With r2SCAN+D3(BJ)-ATM, we obtain for a neutral Caᵢ center in orthorhombic BaCaZnS₃ in Cmcm, #63 (36-atom supercell) (remark: doubtful) a net magnetic moment of the simulation cell (spin only) of 0.250 μ_B and a highest spin magnetic moment among all atomic sites of 0.024 μ_B. Calculations on a neutral At interstitial in La2Cl5At in Pm (32-atom cell) with LDA yield a net magnetic moment of the simulation cell (spin only) of 0.999 μ_B and a highest spin magnetic moment among all atomic sites of 0.490 μ_B. Calculations on an In_{V} center in monoclinic LuVO₄ in C2/c, #15 (substituted fraction x = 1/4) with PBEsol yield a net magnetic moment of the simulation cell (spin only) of 2 μ_B and a highest spin magnetic moment among all atomic sites of 0.314 μ_B. With r²SCAN, we obtain for Sb substituting for Se (next to 3 Cu and 1 Ta) in Cu6TaNbSe8 in I-4m2 (1 in 16) (remark: doubtful) a net magnetic moment of the simulation cell (spin only) of 0.222 μ_B and a highest spin magnetic moment among all atomic sites of 0.028 μ_B. With r2SCAN+D3(BJ)-ATM, we obtain for a neutral V_{H} center in carbon nitride imide (HC₂N₃) (48-atom supercell) a net magnetic moment of the simulation cell (spin only) of 1 μ_B and a highest spin magnetic moment among all atomic sites of 0.489 μ_B. With r2SCAN+rVV10, we obtain for an Ir_{As} center in rhombohedral BaNi₂As₂O₈ in R-3, #148 (substituted fraction x = 1/8) a net magnetic moment of the simulation cell (spin only) of 16 μ_B and a highest spin magnetic moment among all atomic sites of 1.696 μ_B. With LDA, we obtain for a Cd_{In} center in tetragonal ordered In₀.₂Al₀.₈P₀.₄As₀.₆ in I-4m2, #119 (substituted fraction x = 1/5) (remark: doubtful) a net magnetic moment of the simulation cell (spin only) of 0.000 μ_B and a highest spin magnetic moment among all atomic sites of 0.000 μ_B. Calculations on a N_{O} center (site 3 of 4) in rhombohedral ZnO in R3m, #160 (25% N-doped) with r2SCAN+D3(BJ)-ATM (remark: doubtful) yield a net magnetic moment of the simulation cell (spin only) of 0.307 μ_B and a highest spin magnetic moment among all atomic sites of 0.208 μ_B. With r2SCAN+rVV10, we obtain for a Fe_{Al} center in sodalite-type Ca₄Al₆O₁₃ (substituted fraction x = 1/12) a net magnetic moment of the simulation cell (spin only) of 5 μ_B and a highest spin magnetic moment among all atomic sites of 3.862 μ_B. Calculations on a Mg_{Ti} center (14-fold site) in tetragonal Ti₃VCo₄ in P4/mmm, #123 (substituted fraction x = 1/12) with r²SCAN (remark: doubtful) yield a net magnetic moment of the simulation cell (spin only) of 17.34 μ_B. With r²SCAN, we obtain for a Bi_{Hg} center in rhombohedral K₂HgGeI₆ in R3, #146 (substituted fraction x = 1/4) a net magnetic moment of the simulation cell (spin only) of 1 μ_B and a highest spin magnetic moment among all atomic sites of 0.401 μ_B. Calculations on a Ti_{Sc} center in tetragonal Ra₂ScCuO₄ in P4/mmm, #123 (substituted fraction x = 1/4) with r2SCAN+rVV10 yield a net magnetic moment of the simulation cell (spin only) of 1 μ_B and a highest spin magnetic moment among all atomic sites of 0.106 μ_B.